{"formula": "Mg in place of Li at the 180° domain wall on (11-20) in R3c LiNbO3", "case": "the Y wall, charge +1, defect at (0.25, 0.25, 0.25) of the non-polar parent's rhombohedral cell, one defect per 82 Å² of wall", "xc": "LDA on r2SCAN+rVV10 geometries", "remark": "not checked against measurements; uncorrected for its images' field, which can attract the wall", "barrier to the wall stepping through the defect in the more favorable direction [eV]": 0.445, "migration barrier for the domain-wall step through the defect, harder direction [eV]": 0.476, "Ea for domain-wall motion past the defect (overall, easy direction) [eV]": 0.533, "overall activation energy for the domain wall to cross the defect, harder direction [eV]": 0.539}
{"formula": "Mg in place of Al at the 180° domain wall on (21-30) in wurtzite AlN", "case": "an IDB* with a kink every 2½ cells, whose step moves those kinks, charge -1, one defect per 82 Å² of wall", "xc": "LDA on r2SCAN+rVV10 geometries", "remark": "not checked against measurements; uncorrected for its images' field, which can attract the wall", "barrier to the wall stepping through the defect in the more favorable direction [eV]": 0.859, "migration barrier for the domain-wall step through the defect, harder direction [eV]": 0.867, "Ea for domain-wall motion past the defect (overall, easy direction) [eV]": 1.072, "overall activation energy for the domain wall to cross the defect, harder direction [eV]": 1.139}
{"formula": "wurtzite AlN with Sc on an Al site and O on an N site, paired, at the 180° domain wall on (11-20)", "case": "armchair IDB, q = +1, defect sites (0.333, 0.667, 0) and (0.333, 0.667, -0.5) in the nonpolar reference cell, 1 complex per 107 Å² of boundary, IDB constrained to migrate as a flat plane", "xc": "r2SCAN+rVV10", "remark": "not checked against measurements; uncorrected for its images' field, which can attract the wall", "barrier to the wall stepping through the defect in the more favorable direction [eV]": 1.684, "migration barrier for the domain-wall step through the defect, harder direction [eV]": 1.842, "Ea for domain-wall motion past the defect (overall, easy direction) [eV]": 2.174, "overall activation energy for the domain wall to cross the defect, harder direction [eV]": 2.417}
{"formula": "180° domain wall on (10-10) in wurtzite-type AlN containing a N vacancy", "case": "IDB* zigzag inversion boundary, net charge +1 on the defect, defect density on the wall 1 per 93 Å², wall moving as a whole flat front", "xc": "r2SCAN on r2SCAN+rVV10 geometries", "remark": "not checked against measurements; uncorrected for its images' field, which can attract the wall", "barrier to the wall stepping through the defect in the more favorable direction [eV]": 2.679, "migration barrier for the domain-wall step through the defect, harder direction [eV]": 2.935, "Ea for domain-wall motion past the defect (overall, easy direction) [eV]": 3.343, "overall activation energy for the domain wall to cross the defect, harder direction [eV]": 3.355}